[r2SCAN on r2SCAN+rVV10 geometries] amorphous Al2O3 with 7.2 F per nm², O atom (bonded to C, and to Al of the surface) of intact adsorbed CO2, coverage 0.90 per nm² (remark: one small patch, and a learned potential made the glass; the surface is metastable, as it has a lower form): ground-state Bader charge of O = -1.20 e, Bader charge of O with the core hole (hole charge included) = -0.66 e, Bader electrons gained by the adsorbate upon core-hole creation (overestimates the charge transfer) = 0.08
[r2SCAN on r2SCAN+rVV10 geometries] hydroxylated monoclinic ZrO₂(1̄11) surface (4.5 bridging OH/nm²), O atom (in C11H19O2; bonded to C, and to Zr of the surface; accepting an H bond from O; one of 2 alike) of reacted 2,2,6,6-tetramethyl-3,5-heptanedione (enol) (split into C11H19O2 (on Zr) and H (on O)), at a coverage of 0.56/nm² (remark: other products may be lower): ground-state Bader charge of O = -1.28 e, Bader charge of O with the core hole (hole charge included) = -0.77 e, Bader electrons gained by the adsorbate upon core-hole creation (overestimates the charge transfer) = 0.19, range (max − min) of O 1s shifts over like atoms in the initial-state approximation = 0.08 eV
[r2SCAN on r2SCAN+rVV10 geometries] amorphous HfO₂ bearing 6.7 OH groups per square nanometer, surface O atom (bonded to 2 H and Hf; donating an H bond to O; 1.2 Å below the adsorbate-free surface's top heavy atom) beside reacted GeCl4 (split into Cl3Ge (on O) and Cl (on Hf)), at a coverage of 0.84/nm² (remark: one small patch, and a learned potential made the glass; other products may be lower): ground-state Bader charge of O = -1.35 e, Bader charge of O with the core hole (hole charge included) = -0.84 e
[r2SCAN on r2SCAN+rVV10 geometries] amorphous InGaZnO₄ bearing 6.9 OH groups per square nanometer, surface O atom (bonded to Ga and In, and to Zr of the adsorbate; 0.4 Å below the adsorbate-free surface's top heavy atom) beside the adsorbed product of the step O-Zr(C5H5)(NMe2)2* + H2O → O-Zr(C5H5)(NMe2)(OH)* + HNMe2 (earlier: ZrCp(NMe2)3 binds at O-H and loses NMe2 as HNMe2), at a coverage of 0.86/nm² (remark: one small patch, and a learned potential made the glass; the surface is metastable, as it has a lower form; the product may have lower forms): ground-state Bader charge of O = -1.28 e, Bader charge of O with the core hole (hole charge included) = -0.79 e
[DFT (r2SCAN)] zircon-type HfSiO₄, oxygen divacancy, charge state -2 (remark: the vacancy's electrons may be shared out unevenly): q_Bader(O) for one atom 4.2 Å from the defect center = -1.49 e
[DFT (r2SCAN)] Mo(110)/m-HfO₂(010)/Mo(110) (+5.6 O/nm²), added O atom (bonded to 1 Hf at 1.98 Å and 2 Mo at 2.00 to 2.06 Å; 1.5 Å outside the electrode's outer plane) at interstitial O (1.5 Å outside the electrode's outer plane) in a stack (remark: one small model of the interface): ground-state Bader charge of O = -1.20 e
[r2SCAN on r2SCAN+rVV10 geometries] hydroxylated hexagonal La2O3(0001), with 10.0 OH per nm², surface O atom (bonded to 2 La, and to Ta of the adsorbate; 0.1 Å above the adsorbate-free surface's top heavy atom) beside the adsorbed product of the step O-H* + Ta(NMe2)5 → O-Ta(NMe2)4* + HNMe2, coverage 0.83 per nm² (remark: one of several forms of this termination; the surface is metastable, as it has a lower form; the product may have lower forms; a little less sure, as it converged slowly): Bader charge of O with the core hole (hole charge included) = -0.77 e
[r2SCAN on r2SCAN+rVV10 geometries] bare Ir(111) surface, O atom (bonded to 3 Ir of the surface) of the adsorbed product of the step OH* → O* + H* (earlier: OH is adsorbed alone), at a coverage of 0.98/nm² (remark: the product may have lower forms): ground-state Bader charge of O = -0.77 e, Bader charge of O with the core hole (hole charge included) = -0.62 e, Bader electrons gained by the adsorbate upon core-hole creation (overestimates the charge transfer) = 0.85
[r2SCAN on r2SCAN+rVV10 geometries] α-cristobalite SiO2(101) with 4.9 single silanols per nm², O atom (in a molecule with no bond to the surface; bonded to B and C; accepting an H bond from O; one of 3 alike) of intact adsorbed B(OMe)3, coverage 0.61 per nm²: ground-state Bader charge of O = -1.38 e, Bader charge of O with the core hole (hole charge included) = -0.78 e, Bader electrons gained by the adsorbate upon core-hole creation (overestimates the charge transfer) = 0.08, range (max − min) of O 1s shifts over like atoms in the initial-state approximation = 0.11 eV
[r2SCAN on r2SCAN+rVV10 geometries] hydroxylated wurtzite ZnO(0001), with 5.6 bridging OH per nm², surface O atom (bonded to 3 Zn, and to Sn of the adsorbate; level with the adsorbate-free surface's top heavy atom) beside the adsorbed product of the step O-H* + SnMe4 → O-SnMe3* + CH4, coverage 0.92 per nm² (remark: the slab has an unscreened polarization field; the product may have lower forms): ground-state Bader charge of O = -1.27 e, Bader charge of O with the core hole (hole charge included) = -0.81 e
[DFT (r2SCAN)] beta-Ga2O3 in C2/m, S on O's site next to Zn on Ga's site, charge +3, on the Ga site with 6 O at 1.94 to 2.08 Å and the O site with 4 Ga at 1.87 to 2.07 Å, atom: O with 1 S at 1.59 Å and 1 Ga at 1.93 Å, 1.6 Å from the defect: ground-state Bader charge of O = -1.28 e, Bader charge difference Δq of O (defective minus pristine crystal) = 0.02 e
[DFT (r2SCAN)] monoclinic HfO2(001) between Ti3AlC(001) electrodes, O atom (bonded to 2 Hf at 2.01 to 2.02 Å and 1 Ti at 2.13 Å; 2.9 Å from the defect's centre; 2.1 Å into the monoclinic HfO2(001) from the electrode's outer plane) at interstitial C (0.5 Å outside the electrode's outer plane) in a stack (remark: one small model of the interface; the stack's own moments are left out): ground-state Bader charge of O = -1.35 e, occupancy gain of the atom carrying the core hole (states within about ±1 eV of EF) = -0.01